Q: What does DFT (PBEsol) give for the (0 1 0) facet of monoclinic Hg3SSe2 [Cc] (12.8 Å film)?
A: The surface formation energy is 0.22 J/m2.